Computed values

[r2SCAN] Ca7In3N2 (Cmmm, no. 65): mean Bader basin volume (Ca) = 15.3 Å³, mean Bader basin volume (In) = 48.7 Å³, mean Bader basin volume (N) = 20.9 Å³
[r2SCAN+rVV10] La6US12 (R-3, no. 148): mean Bader basin volume (La) = 21.3 Å³, mean Bader basin volume (U) = 17.5 Å³, mean Bader basin volume (S) = 31.1 Å³
[r2SCAN+U] Co4InO8 (C2/m, no. 12): mean Bader basin volume (Co) = 7.0 Å³, mean Bader basin volume (In) = 12.7 Å³, mean Bader basin volume (O) = 12.3 Å³
[r2SCAN] Tl2SrCr2O8 (R-3m, no. 166): mean Bader basin volume (Tl) = 25.2 Å³, mean Bader basin volume (Sr) = 17.4 Å³, mean Bader basin volume (Cr) = 7.0 Å³, mean Bader basin volume (O) = 15.4 Å³
[r2SCAN] rock salt manganese mononitride (Fm-3m, no. 225): mean Bader basin volume (Mn) = 7.8 Å³, mean Bader basin volume (N) = 10.6 Å³
[r2SCAN] Ca2H2(CN2) (P-3m1, no. 164): mean Bader basin volume (Ca) = 13.1 Å³, mean Bader basin volume (C) = 7.7 Å³, mean Bader basin volume (N) = 19.3 Å³, mean Bader basin volume (H) = 12.5 Å³
[r2SCAN] Sr3Cu2O5 (Immm, no. 71): mean Bader basin volume (Sr) = 15.9 Å³, mean Bader basin volume (Cu) = 12.1 Å³, mean Bader basin volume (O) = 13.5 Å³
[r2SCAN] PdPt4S8 (R-3m, no. 166): mean Bader basin volume (Pd) = 17.2 Å³, mean Bader basin volume (Pt) = 16.0 Å³, mean Bader basin volume (S) = 21.8 Å³
[r2SCAN+rVV10] BaCdPoO (P6_3mc, no. 186): mean Bader basin volume (Ba) = 28.5 Å³, mean Bader basin volume (Cd) = 23.1 Å³, mean Bader basin volume (Po) = 45.0 Å³, mean Bader basin volume (O) = 19.5 Å³
[r2SCAN] Nb2InB (R-3m, no. 166): mean Bader basin volume (Nb) = 15.0 Å³, mean Bader basin volume (In) = 24.1 Å³, mean Bader basin volume (B) = 12.1 Å³
[r2SCAN+U] NaUBr5 (C2/c, no. 15): mean Bader basin volume (Na) = 10.9 Å³, mean Bader basin volume (U) = 20.4 Å³, mean Bader basin volume (Br) = 42.9 Å³
[r2SCAN+U] Mo(S2O5)(SO4) (Cc): mean Bader basin volume (Mo) = 10.8 Å³, mean Bader basin volume (S) = 10.3 Å³, mean Bader basin volume (O) = 15.6 Å³
[r2SCAN] CsRu(SO4)2 (R-3): mean Bader basin volume (Cs) = 36.4 Å³, mean Bader basin volume (Ru) = 12.0 Å³, mean Bader basin volume (S) = 3.6 Å³, mean Bader basin volume (O) = 14.9 Å³
[r2SCAN] MgZrCu (I4mm): mean Bader basin volume (Mg) = 7.3 Å³, mean Bader basin volume (Zr) = 24.4 Å³, mean Bader basin volume (Cu) = 23.9 Å³
[r2SCAN] Ga3O3N (P1): mean Bader basin volume (Ga) = 9.1 Å³, mean Bader basin volume (O) = 15.0 Å³, mean Bader basin volume (N) = 17.8 Å³
[r2SCAN] NaPr2(SO4)2F3 (C2/c, no. 15): mean Bader basin volume (Na) = 8.7 Å³, mean Bader basin volume (Pr) = 15.9 Å³, mean Bader basin volume (S) = 3.4 Å³, mean Bader basin volume (O) = 14.4 Å³, mean Bader basin volume (F) = 12.9 Å³
[r2SCAN+U] orthorhombic chromium molybdate: mean Bader basin volume (Cr) = 7.6 Å³, mean Bader basin volume (Mo) = 11.4 Å³, mean Bader basin volume (O) = 17.2 Å³
[r2SCAN+rVV10] BaMnSn2Se4 (Cmcm, no. 63): mean Bader basin volume (Ba) = 28.1 Å³, mean Bader basin volume (Mn) = 14.2 Å³, mean Bader basin volume (Sn) = 23.8 Å³, mean Bader basin volume (Se) = 34.1 Å³
[r2SCAN] YMgPd5As2 (P4/mmm, no. 123): mean Bader basin volume (Y) = 15.5 Å³, mean Bader basin volume (Mg) = 5.7 Å³, mean Bader basin volume (Pd) = 19.0 Å³, mean Bader basin volume (As) = 18.0 Å³
[r2SCAN+rVV10] NH4In(HPO3)2 (P6_3mc, no. 186): mean Bader basin volume (N) = 15.4 Å³, mean Bader basin volume (H) = 4.7 Å³, mean Bader basin volume (In) = 11.0 Å³, mean Bader basin volume (P) = 3.7 Å³, mean Bader basin volume (O) = 16.4 Å³
[r2SCAN] NdPt3 (Pm-3m, no. 221): mean Bader basin volume (Nd) = 15.3 Å³, mean Bader basin volume (Pt) = 19.2 Å³
[r2SCAN] Sr3Zn8In3 (Immm, no. 71): mean Bader basin volume (Sr) = 19.2 Å³, mean Bader basin volume (Zn) = 21.0 Å³, mean Bader basin volume (In) = 27.2 Å³
[r2SCAN] Ba3ScTe2O9 (P-3m1, no. 164): mean Bader basin volume (Ba) = 22.7 Å³, mean Bader basin volume (Sc) = 8.4 Å³, mean Bader basin volume (Te) = 11.9 Å³, mean Bader basin volume (O) = 13.8 Å³
[r2SCAN+U] CaCo(AsO4)(OH) (P2_12_12_1, no. 19): mean Bader basin volume (Ca) = 12.0 Å³, mean Bader basin volume (Co) = 9.0 Å³, mean Bader basin volume (H) = 1.6 Å³, mean Bader basin volume (As) = 7.7 Å³, mean Bader basin volume (O) = 13.9 Å³
[r2SCAN] Sc4Pt9Al24 (P-1, no. 2): mean Bader basin volume (Sc) = 12.1 Å³, mean Bader basin volume (Pt) = 38.5 Å³, mean Bader basin volume (Al) = 8.9 Å³
[r2SCAN+U+rVV10] Na2CuPdBr6 (P21/c): mean Bader basin volume (Na) = 9.7 Å³, mean Bader basin volume (Cu) = 12.6 Å³, mean Bader basin volume (Pd) = 15.9 Å³, mean Bader basin volume (Br) = 32.2 Å³
[r2SCAN] MgMoSn4 (I4/mcm, no. 140): mean Bader basin volume (Mg) = 6.6 Å³, mean Bader basin volume (Mo) = 21.3 Å³, mean Bader basin volume (Sn) = 27.3 Å³
[r2SCAN+rVV10] Cs2LiBiCl6 (Fm-3m, no. 225): mean Bader basin volume (Cs) = 37.2 Å³, mean Bader basin volume (Li) = 3.7 Å³, mean Bader basin volume (Bi) = 19.4 Å³, mean Bader basin volume (Cl) = 31.9 Å³
[r2SCAN] Sc6Si2AsSe3 (C2/m, no. 12): mean Bader basin volume (Sc) = 11.4 Å³, mean Bader basin volume (Si) = 30.0 Å³, mean Bader basin volume (As) = 29.8 Å³, mean Bader basin volume (Se) = 29.8 Å³
[r2SCAN] Sc5Ni4Rh (P4/mmm, no. 123): mean Bader basin volume (Sc) = 10.7 Å³, mean Bader basin volume (Ni) = 20.3 Å³, mean Bader basin volume (Rh) = 23.1 Å³
[r2SCAN] SrPdSbO6 (P312, no. 149): mean Bader basin volume (Sr) = 17.7 Å³, mean Bader basin volume (Pd) = 10.6 Å³, mean Bader basin volume (Sb) = 9.2 Å³, mean Bader basin volume (O) = 15.1 Å³
[r2SCAN] BaTi(PO4)2 (P-3m1, no. 164): mean Bader basin volume (Ba) = 24.4 Å³, mean Bader basin volume (Ti) = 6.7 Å³, mean Bader basin volume (P) = 2.8 Å³, mean Bader basin volume (O) = 16.0 Å³